DFT results

Formula  Symmetry  System  Method  Result
LaFe4Al8  I4/mmm  spins alternating (110) planes  r²SCAN  density 4.873 g/cm³; mean distance to the nearest neighbour 2.619 Å
SrGeBr6  R-3m, No. 166  -  r²SCAN  density 3.573 g/cm³; mean distance to the nearest neighbour 2.578 Å; lattice constant a 11.69 Å; lattice constant c 7.530 Å; mean distance from the Br site to its first shell of neighbours 2.505 Å